AlMe2Cl adsorbed on bare amorphous InGaZnO4, coverage 0.86 per nm², intact by r2SCAN+rVV10 (remark: one small patch, and a learned potential made the glass; at best metastable, as a reacted form is lower in r2SCAN+rVV10) -> deformation energy of the surface 0.60 eV, deformation energy of the adsorbate 0.91 eV, interaction energy of the deformed adsorbate and surface -4.54 eV, nonlocal dispersion term of the adsorption energy -0.29 eV
Σ27 (552)[1-10] symmetric tilt grain boundary in CsCl-type RhAl by PBEsol (remark: not checked against measurements) -> work of separation 3.08 J/m²